{"compound": "aqueous cleavage of the Si-O bond of Si(CH3)(OH)2-OSiH3 (a cluster model of a low-k organosilicate) by water (helped by NH4⁺)", "system": "extra explicit waters: 3, etchant: 1 M, mechanism: associative, path: alternative to the lowest found", "method": "PBE0-D3(BJ)/SMD//B3LYP-D4", "remark": "this method missed its lab check", "Gibbs energy barrier at 25 °C (largest rise from the reactants or any minimum reached first) [kJ/mol]": 114.2}
{"compound": "tetragonal (P42/nmc) phase of Hf0.75Zr0.25O2 doped with Sr on 3.12% of cation sites, with 1.56% of the O sites vacant for charge compensation", "system": "zero pressure, one Hf23Zr8SrO63 SQS", "method": "HSE06", "remark": "the same calculation in r2SCAN+rVV10 missed its lab check; the tetragonal cell is distorted, and is tetragonal only on average; linear only in small fields", "mean static permittivity (at fixed strain)": 26.8, "lowest principal static permittivity (at fixed strain)": 24.2, "middle principal static permittivity (at fixed strain)": 27.4, "highest principal static permittivity (at fixed strain)": 28.7}
{"compound": "cerium-doped HfO2 in the polar Pca2_1 phase, Ce on 6.25% of cation sites", "system": "(001) film under +2% biaxial strain, one quasirandom Hf30Ce2O64 supercell, lowest of the unconstrained polarization-reversal paths found, 32 f.u. reversed", "method": "r²SCAN+rVV10", "remark": "not checked against measurements; the path passes a structure below both polar states; its saddle is one of uniform reversal", "switching barrier [meV per formula unit]": 17.7}
{"compound": "aqueous equilibrium [Zr(OH)(H2O)6]³⁺ + H2O ⇌ [Zr(OH)2(H2O)6]²⁺ + H⁺", "method": "LC-ωPBE-D3(BJ)/SMD//B3LYP-D4 with no outer waters and a literature proton hydration energy", "remark": "the same calculation in ωB97M-V/SMD missed its lab check; the method's mean absolute error on like measurements is 4.1 log units", "pKa at 25 °C": -0.8}